{"compound": "Sc₂MgBiO₆", "space_group": "R3", "method": "DFT-r2SCAN", "Vzz at the Bi nucleus [×10²¹ V/m²]": 6.47, "Bi-site field-gradient asymmetry parameter": 0.00, "absolute value of the nuclear quadrupole coupling constant of bismuth [MHz]": 66.0, "highest NQR transition frequency for Bi [MHz]": 11.0, "Vzz at the Mg nucleus [×10²¹ V/m²]": 0.47, "Mg-site field-gradient asymmetry parameter": 0.00}
{"compound": "Ca₃CoSe₄O₁₂", "space_group": "I4₁/a", "method": "r2SCAN+U", "net magnetic moment μ [μB/atom]": 0.15}
{"compound": "Sr2CdBiAs", "space_group": "Cmc21", "method": "r2SCAN+rVV10", "mean Sr Bader volume [Å3]": 20.9, "mean Cd Bader volume [Å3]": 24.8, "mean Bi Bader volume [Å3]": 51.0, "mean As Bader volume [Å3]": 38.2}
{"compound": "K4MgH6", "space_group": "P4/mnc", "method": "DFT-r2SCAN", "K 3p orbital occupancy per atom": 6.0, "occupied K 3p band centre relative to the VBM [eV]": -13.24, "H 1s orbital occupancy per atom": 1.6, "occupied H 1s band centre relative to the VBM [eV]": -0.93}
{"compound": "Mo₆CaS₈", "space_group": "R3̄", "method": "DFT-r2SCAN", "PDOS(EF) of calcium 3d orbitals per eV per atom of Ca": 0.14, "PDOS(EF) of molybdenum 4d orbitals per eV per atom of Mo": 1.15, "PDOS(EF) of sulfur 3p orbitals per eV per atom of S": 0.34}
{"compound": "OsNaKF₆", "space_group": "P312", "method": "r2SCAN shifted to the HSE06 gap", "ordinary refractive index at 589 nm": 1.48, "refractive index for 589 nm light polarised parallel to the c-axis": 1.46}
{"compound": "GdNaCs₂I₆", "space_group": "Fm3̄m", "method": "r2SCAN+rVV10", "onset of opposite-spin states below the top of the valence band [eV]": 0.01, "width of the fully spin-polarized energy window above the CBM [eV]": 0.71}
{"compound": "Ti3CoAu", "space_group": "Cmcm", "method": "DFT-r2SCAN", "E_f [eV/atom]": -0.32}
{"compound": "BaMgSiO4", "space_group": "P63", "method": "DFT-r2SCAN", "electron density-of-states effective mass [mₑ]": 0.48, "Nc at room temperature [per cm³]": 8.3e+18, "energy difference between the first and second conduction bands [eV]": 1.20, "hole effective mass [mₑ]": 16, "mdh* [mₑ]": 18, "effective density of states for holes at room temperature [per cm³]": 1.9e+21}
{"compound": "FrP₁₅", "space_group": "P1̄", "method": "r2SCAN+rVV10", "cell volume per atom [Å^3/atom]": 25.2}
{"compound": "Tl₂Ge₃Cl₈", "space_group": "C2/m", "method": "r2SCAN+rVV10", "cell volume per atom [Å^3/atom]": 28.7}
{"compound": "Al₅Zn₁₂Sr₂", "space_group": "R3̄m", "method": "DFT-r2SCAN", "unscreened plasma energy of the conduction electrons [eV]": 4.42, "lowest plasmon frequency [eV]": 12.75, "plasmonic quality factor −ε1/ε2 at 633 nm": 0.49, "solar energy absorption of an opaque layer [%]": 27, "T_vis of a 10 nm film [%]": 10, "bandwidth of hyperbolic dispersion [eV]": 0.00}